Ba2CeAlS5 (Cmc21); r²SCAN+rVV10 shifted to the HSE06 gap; a-axis refractive index at 589 nm: 2.17; b-axis refractive index at 589 nm: 2.13; index of refraction for c-polarized light (589 nm): 2.12
CrP2O7 (P21/c); r²SCAN+U shifted to the HSE06 gap; refractive index along c* at a wavelength of 589 nm: 2.00; b-axis refractive index at 589 nm: 2.21; a-axis refractive index at 589 nm: 2.23
Zn2Pt3O8 (C2/m); r²SCAN shifted to the HSE06 gap; index of refraction at 5° to the a-axis for a wavelength of 589 nm: 2.38; b-axis refractive index at 589 nm: 2.58; refractive index at 589 nm approximately along c*: 2.67
ordered CsTe$_{0.5}$S$_{1.5}$ (P2$_1$/c); r²SCAN+rVV10 shifted to the HSE06 gap; refractive index at 589 nm for light polarized almost perpendicular to the bc plane: 2.07; index of refraction at 589 nm for light polarized 4° from the c-axis: 2.15; b-axis refractive index at 589 nm: 2.20
C$_6$H$_4$PbS$_2$ (P2$_1$/c); r²SCAN+rVV10 shifted to the HSE06 gap; index of refraction at 12° to the a-axis for a wavelength of 589 nm: 2.41; b-axis refractive index at 589 nm: 2.57; index of refraction at 589 nm for light polarized 14° from the c-axis: 2.88
Na$_2$LiBi (P6$_3$/mmc); r²SCAN+rVV10 shifted to the HSE06 gap; ordinary refractive index at 589 nm: 3.73; index of refraction for c-polarized light (589 nm): 4.04
RbNaIrCl6 (P312); r²SCAN+rVV10 shifted to the HSE06 gap; ordinary refractive index at 589 nm: 1.79; index of refraction for c-polarized light (589 nm): 2.02
olivine-type NaGdGeO$_4$; r²SCAN shifted to the HSE06 gap; a-axis refractive index at 589 nm: 1.78; b-axis refractive index at 589 nm: 1.75; index of refraction for c-polarized light (589 nm): 1.76
LiYSiO$_4$ (Pnma); r²SCAN shifted to the HSE06 gap; a-axis refractive index at 589 nm: 1.73; b-axis refractive index at 589 nm: 1.71; index of refraction for c-polarized light (589 nm): 1.70
Na4BiSc3S8 (R-3m); r²SCAN shifted to the HSE06 gap; ordinary refractive index at 589 nm: 2.71; index of refraction for c-polarized light (589 nm): 2.41
MnOCl (P2$_1$/m); r²SCAN+U+rVV10 shifted to the HSE06 gap; index of refraction at 589 nm for light polarized 33° from the c-axis: 1.94; index of refraction at 40° to the a-axis for a wavelength of 589 nm: 2.41; b-axis refractive index at 589 nm: 2.44
TlMnVCl$_6$ (C2); r²SCAN+U+rVV10 shifted to the HSE06 gap; index of refraction at 37° to the a-axis for a wavelength of 589 nm: 1.92; b-axis refractive index at 589 nm: 1.96; index of refraction at 589 nm for light polarized 37° from the c-axis: 2.03
C12H8Br2N4Ni (Fdd2); r²SCAN+rVV10 shifted to the HSE06 gap; a-axis refractive index at 589 nm: 1.99; b-axis refractive index at 589 nm: 2.04; index of refraction for c-polarized light (589 nm): 1.69
C$_{18}$H$_{24}$CuN$_6$O$_{10}$ (P$\bar{1}$); r²SCAN+rVV10 shifted to the HSE06 gap; index of refraction at 28° to the a-axis for a wavelength of 589 nm: 1.50; index of refraction at 589 nm for light polarized 31° from the c-axis: 1.78; refractive index n at 39° from [010] (λ = 589 nm): 1.91
CuHgSBr (Pmma); r²SCAN+rVV10 shifted to the HSE06 gap; a-axis refractive index at 589 nm: 3.08; b-axis refractive index at 589 nm: 2.49; index of refraction for c-polarized light (589 nm): 2.66
BaSr$_2$PbCl$_8$ (Pmmm); r²SCAN shifted to the HSE06 gap with spin–orbit coupling; a-axis refractive index at 589 nm: 1.86; b-axis refractive index at 589 nm: 1.87; index of refraction for c-polarized light (589 nm): 1.86
Tl2ZrSeS2 (P21/m); r²SCAN+rVV10 shifted to the HSE06 gap; index of refraction at 589 nm for light polarized 17° from the c-axis: 3.32; index of refraction at 24° to the a-axis for a wavelength of 589 nm: 3.58; b-axis refractive index at 589 nm: 3.61
C$_{18}$H$_{18}$Cl$_2$O (P$\bar{1}$); r²SCAN+rVV10 shifted to the HSE06 gap; refractive index at 589 nm for light polarized almost perpendicular to the bc plane: 1.72; refractive index n at 19° from [010] (λ = 589 nm): 1.77; index of refraction at 589 nm for light polarized 25° from the c-axis: 1.89
MnTiS$_4$ (P2/m); r²SCAN+rVV10 shifted to the HSE06 gap; b-axis refractive index at 589 nm: 3.51; index of refraction at 589 nm for light polarized 40° from the c-axis: 3.69; index of refraction at 39° to the a-axis for a wavelength of 589 nm: 4.36
MnBr$_2$·2H$_2$O (C2/m); r²SCAN+U+rVV10 shifted to the HSE06 gap; b-axis refractive index at 589 nm: 1.72; index of refraction at 40° to the a-axis for a wavelength of 589 nm: 1.75; index of refraction at 589 nm for light polarized 48° from the c-axis: 1.84
Ca2WN3 (P-1); r²SCAN shifted to the HSE06 gap; refractive index n at 37° from [010] (λ = 589 nm): 2.63; index of refraction at 22° to the a-axis for a wavelength of 589 nm: 2.81; index of refraction at 589 nm for light polarized 41° from the c-axis: 3.03
K2UBr4Cl2 (C2/m); r²SCAN+U shifted to the HSE06 gap; index of refraction at 22° to the a-axis for a wavelength of 589 nm: 1.74; b-axis refractive index at 589 nm: 1.77; index of refraction at 589 nm for light polarized 13° from the c-axis: 1.78
Te$_2$SO$_4$F$_6$ (P2$_1$2$_1$2$_1$); r²SCAN shifted to the HSE06 gap; a-axis refractive index at 589 nm: 1.65; b-axis refractive index at 589 nm: 1.70; index of refraction for c-polarized light (589 nm): 1.72
Na$_2$MnCr$_2$Se$_6$ (C2/m); r²SCAN shifted to the HSE06 gap; index of refraction for c-polarized light (589 nm): 2.91; refractive index along a* (λ = 589 nm): 3.46; b-axis refractive index at 589 nm: 3.48